With HSE06 hybrid DFT, we obtain for B₃AsO₆ in C2/c, no. 15 a calculated smallest valence-to-conduction band separation at the same k-point of 6.01 eV and a calculated band gap with SOC of 5.70 eV. With r2SCAN+U, we obtain for TlCo₂PaO₆ in Cmcm, no. 63 a magnetic moment per atom of 0.00 μB per atom. Calculations on MgCu₄P₃ in P4/mmm, no. 123 with r2SCAN meta-GGA yield an interband imaginary permittivity ε″ at 3 eV of 14 and an interband imaginary permittivity ε″ at 5 eV of 11. Calculations on Ir₃Te₂Se₄ in C2/m, no. 12 with r2SCAN meta-GGA yield a luminous transmittance of a 10 nm thick film of 30 %, a hyperbolic bandwidth of 0.12 eV and a ⟨ε_2^inter⟩ (800–2500 nm) of 13. Calculations on Zn₄Ta₂O₉ in P3̄c1, no. 165 with r2SCAN meta-GGA yield an average volume of zinc atoms by Bader partitioning of 9.0 Å^3, an average volume of tantalum atoms by Bader partitioning of 9.3 Å^3 and an average volume of oxygen atoms by Bader partitioning of 12.2 Å^3. Calculations on CaPd₂Sb₂ in I4/mmm, no. 139 with r2SCAN meta-GGA yield a CIELAB lightness L* of 72, a CIELAB a* of 4, a CIE 1976 b* coordinate of -1 and a C*_ab of 4. Calculations on Ni₃CrSe₂S₂ in Cmm2, no. 35 with r2SCAN meta-GGA yield a mean atoms-in-molecules (AIM) charge on Ni of 0.43 e, a mean atoms-in-molecules (AIM) charge on Cr of 1.07 e, a mean atoms-in-molecules (AIM) charge on Se of -0.49 e and a mean atoms-in-molecules (AIM) charge on S of -0.69 e. Calculations on Cs₂SnTe₃O₁₂ in R3̄m, no. 166 with r2SCAN meta-GGA yield an average volume of cesium atoms by Bader partitioning of 33.8 Å^3, an average volume of tin atoms by Bader partitioning of 9.7 Å^3, an average volume of tellurium atoms by Bader partitioning of 8.4 Å^3 and an average volume of oxygen atoms by Bader partitioning of 14.0 Å^3. With r2SCAN meta-GGA, we obtain for Rb₂CrMoN₄ in R3, no. 146 a mean atomic volume of 17.7 Å3/atom. Calculations on UCrP in P21/m with r2SCAN meta-GGA yield an average volume of uranium atoms by Bader partitioning of 19.1 Å^3, an average volume of chromium atoms by Bader partitioning of 11.4 Å^3 and an average volume of phosphorus atoms by Bader partitioning of 18.0 Å^3. Calculations on Cu₁₅Zn₄Si in P4/mmm, no. 123 with r2SCAN meta-GGA yield an interband imaginary permittivity ε″ at 0.5 eV of 87, an interband imaginary permittivity ε″ at 0.75 eV of 25, an interband imaginary permittivity ε″ at 1 eV of 13, an interband imaginary permittivity ε″ at 1.25 eV of 9.6, an interband imaginary permittivity ε″ at 1.5 eV of 5.6 and an interband imaginary permittivity ε″ at 2 eV of 4.9. Calculations on Ba₂Sr₂Mg₃ in R3̄m, no. 166 with r2SCAN meta-GGA yield a spectral position of the reflectivity minimum of 420 nm and a reflectivity at the dip of 45 %. With r2SCAN+rVV10 shifted to the HSE06 gap, we obtain for hexagonal GaTe in P63/mmc a refractive index extrapolated to infinite wavelength of 2.97, a clamped-ion dielectric permittivity ε(∞) of 8.80, an index of refraction n for 589 nm light of 3.34, a long-wavelength birefringence of 0.121, a birefringence Δn at 589 nm of 0.134 and a threshold energy for direct absorption of 1 per micrometer of 1.98 eV. Experiment gives GaTe (C2/m) an electronic permittivity of 6.2. Calculations on double perovskite Ca₂MgTeO₆ with r2SCAN meta-GGA yield an effective hole mass along a direction 11° from the a axis of 4.3 m₀, a valence-band hole effective mass at an angle of 11° to the reciprocal axis c* of 6.4 m₀ and a hole effective mass along the b axis of 6.5 m₀. Calculations on Hf₃Cu₄Sn₄ in I4̄2m, no. 121 with r2SCAN meta-GGA yield a calculated band gap with SOC of 0.00 eV. Calculations on LaMg₄Pd in Pmma, no. 51 with r2SCAN meta-GGA yield a CIELAB lightness L* of 85, a CIELAB a* of 0.00, a CIE 1976 b* coordinate of 2 and a C*_ab of 2. With r2SCAN meta-GGA, we obtain for AgSn₄ in P4/nbm, no. 125 a density of states at the Fermi level of 0.49 per eV per atom. With r2SCAN meta-GGA, we obtain for TiCoSi in Pnma, no. 62 a mean Co spin moment together with the spin it induces in its surroundings of 0.83 μ_B. Calculations on ordered inverse spinel magnesium orthostannate in P4₁22, no. 91 with r2SCAN meta-GGA yield a B_0 of 147 GPa. Calculations on ZrTiGe2Sb2 in P4mm with r2SCAN meta-GGA yield a n(Ge 4p) per atom summed over filled states of 2.8, an occupied Ge 4p band center relative to the Fermi level of -3.24 eV, a n(Sb 5s) per atom summed over filled states of 1.6, an occupied Sb 5s band center relative to the Fermi level of -9.25 eV, a n(Sb 5p) per atom summed over filled states of 3.4 and an occupied Sb 5p band center relative to the Fermi level of -2.82 eV. Calculations on Tl₂USb₂S₆ in P1̄, no. 2 with r2SCAN+rVV10 yield a mean atomic volume of 28.4 Å3/atom. With r2SCAN meta-GGA, we obtain for Zr₆MnIr₅ in Cmmm, no. 65 a ΔH_f of -0.74 eV/atom. With HSE06 hybrid DFT, we obtain for CsRb₂PuCl₅ in Immm, no. 71 a calculated band-gap energy of 0.73 eV. Calculations on TaPd₈ in I4/mmm, no. 139 with r2SCAN meta-GGA yield a CIELAB lightness L* of 81, a CIELAB a* of 2, a CIE 1976 b* coordinate of -1 and a C*_ab of 2.